Calculations on an O atom (neighbours Zn at 1.91 Å (which has 4 O), Zn at 1.96 Å (5 O), Zn at 1.99 Å (5 O), Zn at 2.07 Å (4 O)) in amorphous InGaZnO$_4$ (pristine structure from quench run 6, 1 eV line broadening, absolute energy scale set by the measured peak of ZnO) with r²SCAN with half a core hole (remark: such values missed their lab check; a learned potential made the glass) yield an E$_{onset}$ (O K-edge, σ = 0.25 Mb) of 531.91 eV, an O K-edge absorption centroid position in the 528–548 eV window of 538.96 eV, a 1st peak energy in O K-XANES (of 3 peaks) of 535.2 eV, an O K-edge absorption peak energy (2nd of 3 peaks) of 539.9 eV and an O K-edge XANES peak position (peak 3 of 3) of 542.0 eV.